At the r2SCAN+U fit to orders level, triclinic LuMgV2O6 (P1, no. 1) shows a D_sw (energy-mapping method) of 104 meV Å².